First-principles data

When Mg at the Rh(111)‖3C-SiC(111) coincidence interface, SiC being Si-terminated (one solute atom per 0.75 nm², matched at 4:3 surface cells, rotated by 30°, SiC strained by 0.7% and 0.7%) is calculated with r2SCAN (remark: not checked against measurements; an idealized interface, with no sites tried inside the SiC; the conductor would break within itself first), the surface segregation energy, substitutional solute in bulk Rh to the Rh fracture surface, negative if bound is -0.69 eV.
When Ag segregant at the Al-terminated Rh(111)/α-Al2O3(0001) coincidence interface (one solute atom per 0.75 nm², matched at 3:1 surface cells, rotated by 30°, Al2O3 strained by -2.2% and -2.2%) is calculated with r2SCAN (remark: not checked against measurements; an idealized interface, with no sites tried inside the Al2O3; the cell's two interfaces act on each other across the thin layer; the host has moments that may be an artifact), the surface segregation energy, substitutional solute in bulk Rh to the Rh fracture surface, negative if bound is -1.07 eV.
When Zr at the Rh(111)/TaN(0001) coincidence interface with Ta-terminated WC-type TaN (one solute atom per 1.00 nm², matched at 16:13 surface cells, rotated by 13.9°, TaN strained by 1.5% and 1.5%) is calculated with r2SCAN (remark: not checked against measurements; an idealized interface, with no sites tried inside the TaN; the host has moments that may be an artifact; the conductor would break within itself first), the fracture-surface segregation energy of a solute from a substitutional site in bulk Rh to the TaN fracture surface, negative if bound is 1.99 eV.
We ran r2SCAN on Co at the coincidence interface of Rh(111) with bcc Ta(110) (one solute atom per 0.75 nm², matched at 6:5 surface cells, rotated by 19.5°, Ta strained by -0.4% and -2.4%) (remark: not checked against measurements; an idealized interface, with no sites tried inside the Ta; the host has moments that may be an artifact; the conductor would break within itself first) and found that its impurity segregation energy at the cleaved Ta surface with respect to a substitutional site in the Rh bulk (negative values favour segregation) is 0.04 eV.